Computed values

At the r2SCAN+rVV10 level, the etch step (*Ge)3GeBr + H2O(g) → (*Ge)2GeBr(OH) + *GeH (H2O breaking the Ge-Ge back bond) on Ge(111) capped by a monolayer of Br, one on each topmost Ge (1.25 nm² slab cell) shows a Ge-O distance at the transition state (a bond that the reaction forms) of 1.83 Å, a Ge-H distance at the transition state (a bond that the reaction forms) of 1.63 Å, a O-H distance at the transition state (a bond that the reaction breaks) of 1.32 Å, a Ge-Ge distance at the transition state (a bond that the reaction breaks) of 3.60 Å and a lower bound on the transition state's imaginary frequency of 776 cm-1.